DFT results

Ga1 N1, complex of substitutional Fe on the Ga site and substitutional Li on the Ga site, charge -1, spin 3, about Cs symmetry, nucleus: Ga with 4 N at 1.93 to 1.95 Å, 3.19 Å from the atom with the most spin, mean of 2 alike by PBEsol on HSE06 geometries (remark: a state with opposed spins is lower; not HSE06's ground state; not a gapped ground state in this method) → CQ(⁶⁹Ga) 11.4 MHz, N↑ − N↓ in the atom's Voronoi cell 0.011 electrons